According to r2SCAN+rVV10 with HSE06 band edges, P63/mmc Ti(10-10) on R-3m Cs2O(0001) (remark: this method failed a lab check: a barrier's change between two metals on one substrate) has an Ec − EF at the interface of 1.69 eV and an EF − Ev at the interface of 0.574 eV. At the DFT-r2SCAN level, Sn3GaNb5 (space group P63/mcm) shows a shear modulus of 87 GPa and a Young's modulus of 221 GPa. At the r2SCAN+rVV10 level, Fm-3m Al(110) on Pm-3m BaSnO3(110), fit 4 shows a shortest film–substrate distance of 1.81 Å and an interfacial dipole shift of -0.111 eV. According to r2SCAN+rVV10 with HSE06 band edges, the I4/mmm In(001)/Fm-3m KBr(100) interface (remark: this method failed a lab check: a barrier's change between two metals on one substrate) has an Ec − EF at the interface of 2.56 eV and an EF − Ev at the interface of 2.95 eV. At the r2SCAN+rVV10 level, an I-43d Y2C3(100)/F-43m ZnS(100) junction (remark: this method failed a lab check: work of separation) shows an interface separation energy of 1.80 J/m2. At the r2SCAN+rVV10 level, a Cmcm HfGe2(010)/R-3c InF3(10-14) junction, fit 2 shows a shortest film–substrate distance of 1.94 Å and an interfacial dipole shift of -1.11 eV. According to HSE06 + SOC, InAs/AlAs0.375Sb0.625 on In0.64Al0.36As(001) has a conduction band lineup (AlAs0.375Sb0.625 measured from InAs) of 1.15 eV, a valence band lineup (InAs measured from AlAs0.375Sb0.625) of 0.0196 eV, a computed Eg(InAs) of 0.318 eV and a computed Eg(AlAs0.375Sb0.625) of 1.49 eV. According to r2SCAN+rVV10 with HSE06 band edges, P63mc GaN(0001)A on P63/mmc BN(0001) has a valence band lineup (GaN measured from BN) of -1.23 eV and a conduction band lineup (GaN measured from BN) of -3.55 eV.